Calculated properties

At the HSE06 ΔSCF on r2SCAN geometries level, a vacancy of N next to a vacancy of Si in β-Si3N4 (P63/m) (charge -3, on the N site with 3 Si at 1.73 Å, atom: N with 2 Si at 1.61 to 1.62 Å, 1.9 Å from the defect) (remark: such values missed their lab check) shows a N 1s XPS chemical shift vs. the equivalent site in the defect-free crystal of -4.11 eV and a N 1s core-level binding energy shift relative to the average over N sites in the perfect crystal of -4.01 eV.
According to r2SCAN ΔSCF on r2SCAN+rVV10 geometries, an N atom (in a molecule with no bond to the surface; bonded to 3 C; accepting an H bond from O) of intact adsorbed NMe3 on amorphous SiO$_{2}$ bearing 4.1 OH groups per square nanometer (surface coverage 0.69 nm⁻²) (remark: not checked against measurements; one small patch, and a learned potential made the glass; the surface is metastable, as it has a lower form; at best metastable, as a reacted form is lower) has a core-level N 1s binding-energy shift (relative to N bonded to 3 C in gaseous NMe3) of 1.15 eV, an initial-state part of the N 1s shift (relative to N bonded to 3 C in gaseous NMe3) of 1.97 eV and a final-state (screening) part of the N 1s shift (relative to N bonded to 3 C in gaseous NMe3) of -0.82 eV.
At the PBEsol ΔSCF on r2SCAN+rVV10 geometries level, an N atom (in C8H21HfN2O; bonded to 2 C and Hf, and to Hf of the surface) of the adsorbed product of the step O-Hf(NEt2)3* + H2O → O-Hf(NEt2)2(OH)* + HNEt2 (earlier: Hf(NEt2)4 binds at O-H and loses NEt2 as HNEt2) on hydroxylated (-111) face of monoclinic-phase HfO$_{2}$ bearing 2.3 terminal and 2.3 bridging OH groups per square nanometer (surface coverage 0.76 nm⁻²) (remark: not checked against measurements; the product may have lower forms) shows a core-level N 1s binding-energy shift (relative to N bonded to 2 C and Hf in gaseous Hf(NEt2)4) of 0.51 eV.